First-principles data

reaction Rh(acac)(cod)* → Rh(CH3C(O)CHC(CH2)O)(cod)* + H* on Rh(111) precovered with 2.5 CH3 per nm², 1.57 nm² cell, acac: acetylacetonate, cod: 1,5-cyclooctadiene by harmonic transition-state theory on rev-vdW-DF2 (remark: this method missed its lab check on clean surfaces' barriers; the layer rearranges into a higher form than its reference, and a lower one may exist; the search may have missed a lower arrangement of the layer; may be too fast, as any rise to the separated fragments isn't counted) → log10 of the rate constant of the forward reaction in s⁻¹ at 200 °C 9.0, log10 of the rate constant of the forward reaction in s⁻¹ at 300 °C 9.7, log10 of the rate constant of the forward reaction in s⁻¹ at 400 °C 10.2
the reaction CHNH* → HCN* + H* on Mo(111) by harmonic transition-state theory on RPBE//rev-vdW-DF2 → log10 of the rate constant of the forward reaction in s⁻¹ at 200 °C 4.4, log10 of the rate constant of the forward reaction in s⁻¹ at 300 °C 5.9, log10 of the rate constant of the forward reaction in s⁻¹ at 400 °C 7.0, log10(k_rev/s⁻¹) at 300 °C, per site at unit coverages -0.9